the aqueous cleavage of the Si-N bond of SiF3-N(SiH3)2 (a cluster model of silicon nitride) by water (helped by H2PO4⁻), 3 further explicit waters, etchant at 1 mol/L, associative path; ωB97M-V/C-PCM//B3LYP-D4 (remark: this method missed its lab check; another path, with a much lower barrier, may be taken instead; ωB97M-V's Si-N barriers are far below those from measured etch rates); largest free energy barrier at 25 °C measured from the reactants or any preceding on- or off-pathway minimum 48.7 kJ mol⁻¹; log10 of the per-bond transition state theory rate in s⁻¹ at 25 °C in 1 M etchant 4.3
fluorine incorporated in place of oxygen in an amorphous oxide of In, Ga and Zn in the atomic ratio 5:1:6, oxygen position formerly bound to gallium (1.82 Å) and indium (2.15, 2.16 Å), electron chemical potential at the CBM, atomic references ½F2 and ½O2; HSE06 (relaxed in HSE06) (remark: a learned potential made the glass; not checked against measurements; one site in one model; may include the glass's own relaxation); defect formation energy E^f[X^q] for q = +1 -0.95 eV; defect formation energy E^f[X^q] for q = -1 1.78 eV